Computed values

Compound; Symmetry; Case; Functional; Remark; Result
InY₂N₃; P3̄m1; -; MACE-MPA-0 (machine-learned potential); -; formation energy -1.1 eV atom⁻¹
NbMoPt2; Pm; -1% biaxial strain in the (001) plane; r²SCAN; -; "density of electronic states g(E) within roughly 0.2 eV on either side of the Fermi level 0.848 states/eV per atom; energy relative to the unstrained structure 4.124 meV per atom; mean in-plane stress (negative in compression) -3.909 GPa"
ordered In₀.₅Al₁.₅O₃; R3; +0.75% biaxial strain in the (10-10) plane; PBEsol; doubtful; hole eff. mass (directional harmonic avg.) 2.228 m_0
InSc₅N₆; C2/m; +1% biaxial strain in the (001) plane; PBEsol; -; "unit-cell parameter a 16.65 Å; lattice constant b 3.219 Å; unit-cell edge length c 5.487 Å; mass per unit volume 5.081 g cm⁻³; mean distance to the closest neighbouring atom 2.219 Å; minimum first-shell coordination distance d_min of Sc 2.185 Å"
Ge₇C; P3m1; -; LDA; doubtful: it includes the strain energy of another functional's geometry; formation energy 0.4 eV atom⁻¹
Cu₇Ag₂NiPt₂; Pmm2; +1% biaxial strain in the (001) plane; SevenNet-l3i5 (machine-learned potential); -; cell volume per atom 14 Å3/atom
CuInSn2; P-6m2; -; r²SCAN; -; formation energy 0.1 eV atom⁻¹
FeSbO4; F222; +2.4% biaxial strain in the (100) plane, other dimensions held; r²SCAN; doubtful: differences from other cells or methods may come from unequal k-meshes, smearings or other settings; maximum site-projected spin moment 3.866 μB